First-principles data

crystal  symmetry  functional  formation energy per atom [eV per atom]
Fr2HgGeTe4  I-42m  r²SCAN+rVV10  -0.62